SiH2Cl2 adsorbed on bare bixbyite In2O3(111), coverage 0.56 per nm², intact | HSE06-D3//r2SCAN+rVV10 (remark: not checked against measurements; at best metastable, as a reacted form is lower in r2SCAN+rVV10) | adsorption energy (negative if bound) -1.17 eV
InGaZnO$_{4}$ (amorphous), Ga atom (bonded to 4 O at 1.81 to 1.87 Å) (the higher in coupling of 2 such), defect-free, melt-quenched sample 4 | r2SCAN with semicore states (remark: such values missed their lab check; a learned potential made the glass) | ⁷¹Ga C_Q 18.4 MHz
gas-phase dissociation MeSO3H → CH3SO2 + OH, parent molecule: methanesulfonic acid | PBE0-D3(BJ)//ωB97X-D3(BJ) (remark: not checked against measurements) | energy required to break the bond at T = 0 K 3.63 eV
(100)-oriented Si slab with a 2×1 reconstruction and every dimer atom singly terminated by H, recoil ejection of H from the surface, kick 25° from the outward normal at a random open azimuth to the H atom, which has 1 H-Si bond to the surface and is outermost, 1.18 nm² cell at 0 K, one trajectory after a recoil of 3.866 eV | r2SCAN molecular dynamics | maximum restoring force on the H atom 2.80 eV/Å | outward normal displacement of H at peak force 0.56 angstrom | off-normal flight angle at the point of H escape 52 ° | lateral KE of the ejected H as it comes clear 0.19 eV | kinetic energy of the substrate when H clears the surface 0.02 eV | max. displacement in the slab as the H gets clear 0.10 angstrom
amorphous In-Zn oxide (In:Zn = 5:1), In atom (bonded to 6 O at 2.13 to 2.32 Å) (the lower in coupling of 2 such), defect-free, quenched sample 1 | r2SCAN (remark: such values missed their lab check, which had only other elements; a learned potential made the glass) | ¹¹⁵In NMR quadrupolar coupling parameter C_Q -164 MHz | quadrupolar asymmetry 0.28
bare Cu(111), Si atom (in C3H7Cl2Si; bonded to C and 2 Cl, and to 2 Cu of the surface) of reacted Si(nPr)Cl3 (split into C3H7Cl2Si (on Cu) and Cl (on Cu)), coverage 1.14 per nm² | r2SCAN ΔSCF on r2SCAN+rVV10 geometries (remark: not checked against measurements; other products may be lower) | core-level Si 2p3/2 binding-energy shift (relative to Si bonded to C and 3 Cl in gaseous Si(nPr)Cl3, after adding the adsorbate-free surface's work function) -3.16 eV | initial-state part of the Si 2p3/2 shift (relative to Si bonded to C and 3 Cl in gaseous Si(nPr)Cl3, after adding the adsorbate-free surface's work function) -0.45 eV | final-state (screening) part of the Si 2p3/2 shift (relative to Si bonded to C and 3 Cl in gaseous Si(nPr)Cl3, after adding the adsorbate-free surface's work function) -2.71 eV
Si$_{0.5}$Ge$_{0.5}$ (100) (2x1, H termination, 1 H/dimer atom), reaction Si-H* + SiH2Cl2 → Si-SiH2Cl* + HCl (ligand exchange on a hydrogen-ended surface), periodic surface cell, 1.22 nm² | ωB97M-V//r2SCAN+rVV10 with a CCSD(T) cluster correction (remark: not checked against measurements; one random arrangement of the alloy) | E$_{ads}$ of the unreacted molecule (negative = bound) -0.36 eV | reaction energy ΔE, separated reactants → separated products 0.60 eV | product-complex energy relative to the separated reactants (products adsorbed, not yet desorbed) 0.39 eV | desorption energy of the gaseous product 0.21 eV
pristine Pt(111), reaction MoCl5 → MoCl4* + Cl* at a full inhibitor layer of (dimethylamino)trimethylsilane (bound by SiMe3(NMe2) → SiC5H14N* + ½ H2; 1.8 per nm²), less one molecule per cell,, simulation cell cross-section 1.67 nm² | rev-vdW-DF2//r2SCAN+rVV10 (remark: not checked against measurements; an unconfirmed saddle) | transition-state energy referenced to the reactants at infinite separation -2.82 eV | transition-state destabilization by the inhibitor (positive if raised), inhibited minus uninhibited surface at their respective best sites -0.46 eV